Q: What does r2SCAN give for K$_{3}$LuV$_{2}$O$_{8}$ (P2$_{1}$/m)?
A: The electron effective mass along b is 2.1 m_0, the electron m* (∥ c) is 4.7 m_0 and the electron effective mass perpendicular to the bc plane is 41 m_0.

Task: estimate the r2SCAN result for Li$_{3}$Sc$_{3}$RhO$_{8}$ (R-3m).
Answer: m$_{e}$* (∥ ab) 7.4 m_0 and electron m* (∥ c) 12 m_0

Task: estimate the r2SCAN result for M-yttrium tantalate.
Answer: electron effective mass at 6° from the c axis 1.1 m_0, m$_{e}$* at 6° from the (100) plane normal 1.8 m_0 and electron effective mass along b 2.2 m_0

Q: What does r2SCAN give for LaMoO4F (C2/m)?
A: The electron effective mass in a direction tilted 14 degrees from the a axis is 1.5 m_0, the electron effective mass along b is 1.6 m_0 and the electron m* at 14° relative to the a–b plane normal is 2.0 m_0.

Task: estimate the r²SCAN+rVV10 result for C$_{3}$H$_{8}$N$_{2}$S$_{2}$ (P2$_{1}$/c).
Answer: electron effective mass perpendicular to the bc plane 1.1 m_0, electron effective mass along b 1.2 m_0 and electron m* (∥ c) 5.5 m_0

Task: estimate the r²SCAN+rVV10 result for YBi$_{3}$Se$_{6}$ (P2$_{1}$/m).
Answer: electron effective mass in a direction tilted 8 degrees from the a axis 0.35 m_0, electron effective mass along b 0.68 m_0 and electron m* at 8° relative to the a–b plane normal 1.6 m_0

Q: What does r²SCAN+rVV10 give for C$_{6}$H$_{6}$BIO$_{2}$ (P-1)?
A: The electron effective mass along a direction 6° from [110] is 0.92 m_0 and the electron effective mass in a direction tilted 24 degrees from the a axis is 4.5 m_0.

Q: What does r2SCAN give for RbKCaH4 (I4mm)?
A: The m$_{e}$* (∥ ab) is 0.60 m_0 and the electron m* (∥ c) is 9.5 m_0.

Q: What does r²SCAN+U give for NaIn$_{2}$WF$_{8}$ (C2/m)?
A: The electron effective mass at 12° from the c axis is 0.31 m_0, the m$_{e}$* at 12° from the (100) plane normal is 2.7 m_0 and the electron effective mass along b is 12 m_0.

Q: What does r²SCAN+rVV10 give for Cs$_{2}$AgPuI$_{6}$ (C2/m)?
A: The m$_{e}$* along a is 9.2 m_0 and the electron effective mass along b is 12 m_0.

Task: estimate the r²SCAN+U+rVV10 result for Rb$_{3}$Mn$_{2}$SnCl$_{9}$ (P-3m1).
Answer: m$_{e}$* (∥ ab) 0.81 m_0 and electron m* (∥ c) 1.0 m_0

Q: What does r²SCAN+rVV10 give for Cs$_{3}$Ag$_{2}$I$_{2}$Br$_{3}$ (I4/mmm)?
A: The m$_{e}$* (∥ ab) is 0.30 m_0 and the electron m* (∥ c) is 10 m_0.

Q: What does r2SCAN give for Li$_{3}$AlH$_{6}$ (lithium aluminum hexahydride) (P2$_{1}$/c)?
A: The electron effective mass along a direction 24° from [101] is 0.24 m_0, the electron effective mass along b is 1.5 m_0 and the electron effective mass along a direction 12° from [10−1] is 1.6 m_0.

Task: estimate the r2SCAN result for Y$_{2}$WO$_{3}$(SeO$_{3}$)$_{3}$ (P-1).
Answer: effective electron mass along a direction 12° from [010] 4.5 m_0 and electron effective mass in a direction tilted 16 degrees from the a axis 8.9 m_0

Q: What does r2SCAN give for CoIn$_{2}$IO$_{8}$ (Cmmm)?
A: The m$_{e}$* along a is 29 m_0 and the electron effective mass along b is 31 m_0.

Task: estimate the r²SCAN+rVV10 result for Sr$_{2}$CaAsN (P4/mmm).
Answer: m$_{e}$* (∥ ab) 0.17 m_0 and electron m* (∥ c) 0.50 m_0

Q: What does r²SCAN+rVV10 give for NH$_{4}$BeF$_{3}$ (ammonium trifluoroberyllate) (P2$_{1}$/c)?
A: The electron m* at 11° relative to the a–b plane normal is 0.57 m_0, the electron effective mass in a direction tilted 11 degrees from the a axis is 0.63 m_0 and the electron effective mass along b is 0.65 m_0.

Task: estimate the r²SCAN+U result for Sr6YCr(BO3)6 (R-3).
Answer: m$_{e}$* (∥ ab) 8.4 m_0 and electron m* (∥ c) 16 m_0

Q: What does r²SCAN+rVV10 give for TlBiGeS3 (P21/m)?
A: The electron m* (∥ c) is 0.25 m_0, the electron effective mass along b is 0.27 m_0 and the electron effective mass perpendicular to the bc plane is 0.92 m_0.

Task: estimate the r²SCAN+U+rVV10 result for CsNa$_{2}$TiBr$_{6}$ (P1).
Answer: electron effective mass at 9° from the c axis 4.3 m_0, electron effective mass m* along a direction tilted 13° from the reciprocal axis b* 16 m_0 and m$_{e}$* at 12° from the (100) plane normal 34 m_0

Q: What does r2SCAN give for Dion–Jacobson rubidium lanthanum tantalate?
A: The m$_{e}$* (∥ ab) is 0.38 m_0.

Q: What does r2SCAN give for Rb$_{3}$NaZn$_{2}$H$_{8}$ (P-3m1)?
A: The m$_{e}$* (∥ ab) is 0.44 m_0 and the electron m* (∥ c) is 0.82 m_0.

Task: estimate the r2SCAN result for RbAuH$_{4}$ (C2/c).
Answer: electron effective mass at 4° from the c axis 0.48 m_0, m$_{e}$* at 4° from the (100) plane normal 0.82 m_0 and electron effective mass along b 0.83 m_0

Task: estimate the r2SCAN result for K$_{2}$Mg$_{2}$Si$_{2}$O$_{7}$ (P-31m).
Answer: m$_{e}$* (∥ ab) 0.42 m_0 and electron m* (∥ c) 0.44 m_0